Simulation summary

Ru substituting for Ni at the (011) twin boundary in MnP-type NiSi, substituting on the most open Ni site, one solute atom per 0.66 nm² by r2SCAN meta-GGA (remark: not checked against measurements) => E_seg vs. substitutional solute in bulk NiSi (E_seg < 0: segregation favored) -0.04 eV